HSE run on BaAu2InBi (I-4m2) (remark: doubtful: it includes the strain energy of another functional's geometry) finished: formation energy from the elements = -0.55 eV per atom
TM run on hexagonal tungsten monocarbide (P-6m2, hexagonal), Si at the C position, doped with 12.5% silicon finished: density of states N(E) averaged over approximately EF ± 0.4 eV = 0.195 states/eV per atom
HSE12s run on hexagonal N1 Ti2 Zn1 (P6_3/mmc, hexagonal) finished: density of states N(E) averaged over approximately EF ± 0.4 eV = 0.371 states/eV per atom
GGA-PBEsol run on monoclinic Ga9 Mn2 Zn1 (Cm, monoclinic), dopants on nearby sites finished: cell length a = 8.846 angstrom, b-axis length = 8.899 angstrom, c lattice constant = 9.621 angstrom, d_min(Zn–Zn) = 2.607 angstrom
r2SCAN+rVV10 run on rhombohedral As2 C1 V2 (R-3m, rhombohedral) finished: calculated energy band gap = 0.00 eV
GGA-PBEsol run on tetragonal Fe1 S4 Sc2 (I4_1/amd, tetragonal), Cd at the Fe position, 1 in every 4 substituted finished: density of states N(E) averaged over approximately EF ± 0.4 eV = 0.394 states/eV per atom, spin polarisation in the vicinity of the Fermi level = -95.01 %, cell spin magnetic moment = 12.03 μB, max. atomic spin moment ms = 3.187 μB
HSE12 run on monoclinic Ba1 Cs2 I4(100) (C2/m, monoclinic), 13.4 Å thin film finished: calculated smallest direct gap = 4.976 eV
r2SCAN+D3(BJ)+SOC run on YScPt2Ag2 (Pm) (remark: doubtful: it includes the strain energy of another functional's geometry) finished: mixing enthalpy with respect to Cmcm YPtAg and Cmcm ScPtAg = 20.82 meV per atom
r²SCAN run on monoclinic Au1 In1 Sn1 (Cm, monoclinic), Pb at the In position (site 2 of 4), 1 in every 12 substituted finished: energy of substitution = 0.47 eV
DFT-LDA run on monoclinic ordered In0.125Al0.875N (Cm, monoclinic), neutral interstitial In, 32-atom host supercell, chemical potentials taken from the elemental phases (remark: doubtful: it includes the strain energy of another functional's geometry) finished: defect formation energy = 10.51 eV
HSE run on tetragonal Au1 Cu1 In1 Pt1 (I-4m2, tetragonal) (remark: doubtful: it includes the strain energy of another functional's geometry) finished: formation energy from the elements = -0.33 eV per atom
r²SCAN run on monoclinic ScTaO4 (scandium orthotantalate) (P2_1, monoclinic) finished: formation energy from the elements = -3.48 eV per atom
GGA-PBEsol run on Ag3In (I4/mmm), (100) surface, 8.3 Å film finished: average nearest-neighbor distance = 2.868 angstrom, slab thickness between the outermost nuclei = 6.452 angstrom, smallest interatomic separation = 2.836 angstrom
PET-OMAD-S (machine-learned potential) run on Pb3CdS2Te2 (Pm), Na substituting for Cd, 1 in 4 finished: energy of substitution = -1.11 eV
GGA-PBEsol run on monoclinic Cs1 In2 O2 Rb1 (Cm, monoclinic) finished: wavenumber of the lowest-lying optical phonon at the Brillouin zone centre (negative if imaginary) = 50.50 1/cm
BEEF-vdW run on SmRh2B2C (I4/mmm) finished: calculated energy band gap = 0.00 eV